We ran PBE+D3(BJ) on Ge2 O8 Si1 Sn1 [C2, no. 5] (-3% (100) biaxial strain) and found that its calculated direct band gap is 2.972 eV. When zincite (ZnO) (uniaxial strain ε = +0.8% along [1-100]) is calculated with HSE06@PBE, the calculated direct band gap is 2.450 eV. In the lab, unstrained ZnO (P63mc) shows a band gap of 3.4 eV (0 K).